Computed values

Within transition-state theory on optB88-vdW//r2SCAN+rVV10, tetrakis(dimethylamido)hafnium adsorbed on a full inhibitor layer of trimethoxy(phenyl)silane (bound by SiPh(OMe)3 → SiC9H13O3* + ½ H2; 1.3 per nm²), less one molecule per cell, on W(110) (clean surface) (1.48 nm² surface unit cell) (remark: not checked against measurements; with estimated vibrations) is found to have a Arrhenius activation energy of molecular desorption (250 °C) of 2.57 eV, a log10 of the rate constant of molecular desorption in s⁻¹ (150 °C) of -7.0, a log10 of the rate constant of molecular desorption in s⁻¹ (250 °C) of -1.1 and a log10 of the rate constant of molecular desorption in s⁻¹ (350 °C) of 2.9.

Within transition-state theory on optB88-vdW//r2SCAN+rVV10, tetrakis(dimethylamido)hafnium adsorbed on a full inhibitor layer of hexamethyldisilazane (bound by SiMe3(NHSiMe3) + H* → SiC3H9* + SiC3H11N; 2.5 per nm²), less one molecule per cell, on amorphous HfO2 with 6.7 OH per nm² (1.19 nm² cell) (remark: not checked against measurements; one patch of a glass that a learned potential made; with estimated vibrations) is found to have a Arrhenius activation energy of molecular desorption (250 °C) of 1.22 eV, a log10 of the rate constant of molecular desorption in s⁻¹ (150 °C) of 4.6, a log10 of the rate constant of molecular desorption in s⁻¹ (250 °C) of 7.4 and a log10 of the rate constant of molecular desorption in s⁻¹ (350 °C) of 9.2.